formula & space group & system & functional & remark & result \\
\hline
non-crystalline InGaZnO4 formed by cooling at 3 kelvin per picosecond & - & O atom (neighbours Zn at 1.96 Å (which has 4 O), In at 2.04 Å (6 O), In at 2.09 Å (6 O); 2.54 Å from the defect) at interstitial H (charge -1; as H on metal; nearest metals Ga at 1.7 Å, Zn at 1.8 Å, Ga at 2.5 Å, In at 2.9 Å and In at 3.2 Å) & LAK on r2SCAN geometries & such values missed their lab check; a learned potential made the glass; usually not the lowest form at this charge & quadrupole coupling C_Q of ¹⁷O 4.02 MHz; field-gradient asymmetry η 0.33 \\
the fourth transition state in the aqueous cleavage of the Si-O bond of SiF3-OH by water & - & 3 further explicit waters, in pure water, associative path; at this point: Si-O breaks & ωB97M-V/SMD//B3LYP-D4 & - & Si-O Wiberg bond order (bond to the leaving group) 0.13; intrinsic atomic orbital charge on the central Si 2.09 e; intrinsic atomic orbital charge on the leaving O -0.73 e \\
hydrogenated a-SiCN containing 39 atom % H (Si36N22C28H54 supercell) & - & reaction Si-H + HCl → Si-Cl + H2 of one molecule with one Si-H bond, for one reaction site picked to give a low-energy transition state, where H bonded to 1 Si is displaced from Si bonded to 1 H, 1 N and 2 C, breaking a 1.49 Å bond & PBE0-D3(BJ) on r2SCAN+rVV10 geometries & barely checked against measurements; the glass is a bond-switching model; probably about 0.2 eV too low, to judge by coupled cluster on molecules & transition-state energy (relative to the free gas and the empty glass) 0.78 eV; activation barrier (from the molecule's lowest state beside the bond) 1.17 eV \\
TaC & #225 & V_C–F complex & RPBE on rescaled r2SCAN geometries & not checked against measurements & log10 of the vacancies per host atom needed to trap half of the F (100 °C) -60.8; log10 of the vacancies per host atom needed to trap half of the F (400 °C) -33.6; log10 of the vacancies per host atom needed to trap half of the F (800 °C) -20.9 \\
the reaction MoOCl4* → MoCl4* + O* on Si-terminated tetragonal MoSi2(112) precovered with 12.1 O per nm² & - & 1.24 nm² cell & RPBE//rev-vdW-DF2 & the layer has a lower arrangement that the search missed; the barrier may be too high, as the path starts above the reactants' lowest state; the surface itself rearranges; may include a further rebuilding of the surface & energy of the transition state relative to the gas-phase reactant 1.57 eV \\
amorphous SiO2 surface with an OH density of 4.1 nm⁻² & - & reaction Ru(tmm)(CO)3 → Ru(tmm)(CO)2* + CO (Ru(tmm)(CO)3 = tricarbonyl(trimethylenemethane)ruthenium) at a full inhibitor layer of butanoic acid (bound by nPrCOOH + OH* → C4H7O2* + H2O; 3.4 per nm²), less one molecule per cell,, supercell area of 1.45 nm² & r2SCAN+rVV10 & an unconfirmed saddle; one patch of a glass that a learned potential made; the slab has a lower form & reacting Ru-O distance at the transition state 2.83 Å; reacting Ru-C distance at the transition state 2.90 Å \\
H2 on Cl-precovered Mo(110) (5.3 Cl/nm²) & - & A = 1.12 nm² & rev-vdW-DF2 & this method missed its lab check on clean surfaces; it may split as it lands & change in adsorption energy from the clean surface (positive if weaker) 0.26 eV \\
cubic diamond (C) & - & vacancy–vacancy defect pair (V_C–V_C), charge +1, spin 1/2, about Cs symmetry, nucleus: C with 4 C at 1.54 to 1.56 Å, 2.43 Å from the atom with the most spin, mean of 2 alike, the lower in isotropic coupling's size of 2 such & PBEsol on HSE06 geometries & may be spin-contaminated & isotropic ¹³C hyperfine coupling a 12.7 MHz; axial ¹³C hyperfine coupling b (A∥ = a + 2b) 1.90 MHz; net spin on the atom (in its Voronoi cell) 0.015 electrons \\
the transition state of the gas-phase silylation Cu(hfac)(vtms) + SiH4 → Cu(SiH3)(vtms) + Hhfac & - & singlet path; Hhfac: hexafluoroacetylacetone (enol), hfac: hexafluoroacetylacetonate, vtms: vinyltrimethylsilane, SiC5H12 & ωB97X-D3(BJ) & - & Cu-O distance (breaking bond) 2.01 Å; Cu-O Mayer bond order (breaking bond) 0.38; H-Si distance (breaking bond) 1.95 Å; H-Si Mayer bond order (breaking bond) 0.29; Cu-Si distance (forming bond) 2.36 Å; Cu-Si Mayer bond order (forming bond) 0.71 \\
p(2×2)-reconstructed Si(100) slab (initially adsorbate-free, tilted dimers) with Cl added at a surface density of 5.1 nm⁻² & - & recoil ejection of Cl from the surface, momentum imparted along the outward normal to the topmost atom, Cl, held to the surface by 1 Cl-Si bond, 1.18 nm² surface cell at 0 K & r2SCAN & this method missed its lab check on differences between elements' cohesive energies & frozen-atom removal energy (to take neutral Cl far away with every atom frozen) 4.07 eV \\
a rearranged form of bare β-Ga2O3(010), after adsorbing 5.1 HF per nm² & - & 1.37 nm² cell & r2SCAN+rVV10 & a rebuilt layer, which a real surface needn't reach & shift of the vacuum level from the unmodified surface (against the potential deep in the slab) -0.09 eV \\
bare (111) face of copper & - & reaction WCl5 → WCl4* + Cl*, supercell area of 0.88 nm² & r2SCAN+rVV10 & - & Bader charge of the reacting W atom at the transition state 1.61 e; Bader charge of the reacting Cl atom at the transition state -0.56 e \\
substrate-free HfO2 film 6 cation layers thick, cut parallel to the (110) plane of the tetragonal P42/nmc crystal & - & planes indexed in a 3.6 × 3.6 × 5.2 Å lattice, strained by +1.5% along both in-plane axes, bare surfaces, constrained to retain its symmetry & one-shot HSE06 on r2SCAN+rVV10 orbitals and geometries & not checked against measurements; keeps its phase only while its symmetry is held; the k-mesh can miss a band edge & electron affinity (from the bulk band edge, mean of both faces) 2.52 eV \\
neutral Tc atom interacting with a neutral Bi atom in vacuum & - & zero of energy at infinitely separated atoms, lowest electronic state obtained & scalar-relativistic PBE0 & not checked against measurements & interaction energy (0.9 Å apart) 479.2 eV; interaction energy (1 Å apart) 306.4 eV; interaction energy (1.1 Å apart) 200.7 eV \\
WN & #221 & Zn on the N site & r2SCAN & not checked against measurements & solution energy (against bulk Zn and N2) 3.37 eV \\
single O-for-Ru substitution 2.1 Å under the mixed Al–Ru termination of RuAl(110) & - & O moves off-site on relaxation & rev-vdW-DF2 & - & height of O above the clean surface's top atoms -2.20 Å; displacement of O from the lattice site 1.10 Å; distance from O to the nearest Al 2.00 Å; distance from O to the nearest Ru 2.11 Å; Bader charge of O -1.57 e; largest displacement of a host atom 0.28 Å \\
LaAuBi2 & #129 & DFT-r2SCAN optimised crystal structure & LAK + Boltzmann transport with a constant mean free path & the same calculation in r2SCAN missed its lab check; without dispersion, so weakly bound layers or chains may lie too far apart; may not be converged; so anisotropic that a polycrystal's value can lie far from the mean & ordinary weak-field Hall coefficient at 295 K (negative if electron-like) (field along a) -1.37 ×10⁻¹⁰ m³/C; ordinary weak-field Hall coefficient at 295 K (negative if electron-like) (field along c) -0.568 ×10⁻¹⁰ m³/C; ordinary weak-field Hall coefficient at 295 K (negative if electron-like) (averaged over directions) -1.10 ×10⁻¹⁰ m³/C \\
O vacancy decorated with 2 F atoms near the amorphous SiO2/amorphous InGaZnO4 interface & - & within non-crystalline InGaZnO4, 1.3 Å from interface no. 1 & HISS & one site in one model; not checked against measurements & binding energy (positive if bound) relative to 2 free F atoms (charge 0 before and after) 9.57 eV; binding energy (positive if bound) relative to 2 free F atoms (Fermi level at the CBM of amorphous InGaZnO4) 9.57 eV \\
Ru & P63/mmc & step along [1-210] (that of faces tilted towards (10-10)) on the (10-11) surface, unreconstructed, terrace ending in a close pair of planes, one layer high, from the vicinal (20-21) surface with terraces 8.5 Å wide, second lowest-energy edge termination in PBEsol, whose least coordinated atom is Ru with 6 neighbours & PBEsol & such dipoles came out smaller than the few measured ones & step dipole moment per period (positive if it lowers the work function) 0.287 D \\
a 5-layer stack of BN in Ab Ba Ac Cb Bc stacking & - & sites lettered from the bottom, anions in capitals & r2SCAN+rVV10 & - & lattice constant (fixed at the lone layer's) 2.498 Å \\
product complex of the gas-phase protolysis Al(N(CH3)2)3 + HCOOH → Al(N(CH3)2)2(HCOO) + HN(CH3)2 & - & S = 0 & PW6B95-D3(BJ)//ωB97X-D3(BJ) & not checked against measurements & enthalpy at 298 K relative to the separated reactants -206.6 kJ/mol \\
HfO2:Ti (Pca2₁, Ti on 6.25% of cation sites) & - & ε = -3% (biaxial), (001) film, Hf30Ti2O64 SQS supercell, uniform P reversal, oxygen moving across the cation planes via a Pbcm structure & LDA & not checked against measurements & switching barrier 106.7 meV per formula unit; energy of the reversed state relative to the start, with the dopants left in place 0.2 meV per formula unit; spontaneous polarization (half the charge switched along c) 66.3 μC/cm² \\
bare Pt(111) & - & reaction RuO4 → RuO3* + O*, 1.07 nm² cell, gas at 10 Pa & transition-state theory on optB88-vdW//r2SCAN+rVV10 & r2SCAN+rVV10 missed its lab check on sticking probabilities; a structure isn't fully relaxed; its electronic state is in doubt & Arrhenius activation energy of the reaction from the adsorbed state (250 °C) 0.66 eV; log10 of the rate constant of the reaction from the adsorbed state in s⁻¹ (250 °C) 6.0; log10 of the reverse rate constant in s⁻¹ (250 °C) 8.2; log10 of the forward rate per site in s⁻¹, ignoring the reverse reaction (250 °C) 4.2 \\
O interstitial near the SiO2/Si3N4 interface & - & d = 1.9 Å from interface 1 into a-SiO2, bonding: 2 Si (q = +2), 2 Si (q = -2) & r2SCAN & one site in one model; one charge is only metastable; includes a wider rearrangement of the stack; the defect moves or rebonds away from this site; not converged with the cell's size; the same calculation in HSE06 missed its lab check & transition level above valence band of amorphous Si3N4 (+2/+1) -0.36 eV \\
4H-SiC & P63mc & O on C's site next to P on Si's site, in its lowest form at each charge & DD-r2SCAN & the pair may not be bound; not checked against measurements & lowest principal value of the elastic dipole (positive if it expands the crystal) (charge +3, Fermi level at the valence band top) -15.3 eV; middle principal value of the elastic dipole (positive if it expands the crystal) (charge +3, Fermi level at the valence band top) -1.1 eV; highest principal value of the elastic dipole (positive if it expands the crystal) (charge +3, Fermi level at the valence band top) 10.4 eV \\
periclase (MgO) & - & Ga on the Mg site, charge -1, atom: O with 5 Mg at 1.95 to 2.11 Å and 1 Ga at 2.32 Å, 2.3 Å from the defect & PBEsol ΔSCF on r2SCAN geometries & such values missed their lab check & core-level O 1s binding-energy shift (relative to the perfect crystal) -1.16 eV \\
dissociation of adsorbed CNH into adsorbed CN and H on the Al/Sc-terminated Al3Sc(111) surface & - & - & harmonic transition-state theory on optB88-vdW//rev-vdW-DF2 & the same calculation in rev-vdW-DF2 missed its lab check on barriers & log10 of the forward rate constant in s⁻¹ (200 °C) 4.6; log10 of the forward rate constant in s⁻¹ (300 °C) 6.3; log10 of the forward rate constant in s⁻¹ (400 °C) 7.5 \\
neutral Ar atom interacting with a neutral Ga atom in vacuum & - & zero of energy at infinitely separated atoms, lowest electronic state obtained & scalar-relativistic ωB97M-V & not checked against measurements & interaction energy (3 Å apart) 0.042 eV; interaction energy (3.25 Å apart) -0.005 eV \\
bilayer of α-In2Se3 (fourfold side down) on α-In2Se3 (fourfold side up) midway between AcBbA BcCaB and AcBbA CaAbC stacking & - & under a normal load of 4 GPa, stacking sequence read from the bottom, uppercase = anion & HSE06-D3(BJ) on r2SCAN+rVV10 geometries & not checked against measurements; a layer's own planes slip at some shifts, so it may keep its form only by symmetry; sensitive to the layer spacing, which this method didn't relax & energy (enthalpy) relative to AcBbA BcCaB stacking 76.57 meV per unit cell \\
amorphous Si3N4 with 4.3 NH2 and 4.3 NH per 100 Å² of surface & - & reaction N-H* + Hf(NO3)4 → N-Hf(NO3)3* + HNO3 at a full inhibitor layer of acetylacetone (enol) (bound by Hacac + NH2* → C5H7O2* + NH3; 3.4 per nm²), in-plane cell area 1.16 nm², pressure of the gas 10 Pa & transition-state theory on HSE06-D3(BJ)//r2SCAN+rVV10 & not checked against measurements; from a constrained structure, not a true saddle; its edge-sharing tetrahedra may be unusually reactive; one patch of a glass that a learned potential made; the slab has a lower form; with estimated vibrations & log10 of the rate constant of the reaction from the adsorbed state in s⁻¹ (250 °C) -39.5 \\
gaseous SeMe(SMe) & - & name: (methanethiolato)(methyl)selenium & binary-encounter-Bethe (BEB) theory on Hartree-Fock orbitals with an ωB97M-V threshold & not checked against measurements & peak total electron-impact ionization cross section 13.8 Å²; electron energy at the peak of the ionization cross section 64 eV \\
electron-induced dipolar dissociation of gaseous (TaF5)2 to TaF5⁺ + TaF5⁻ & - & - & ωB97M-V//ωB97X-D3(BJ) & not checked against measurements & thermochemical threshold energy at 0 K 13.37 eV \\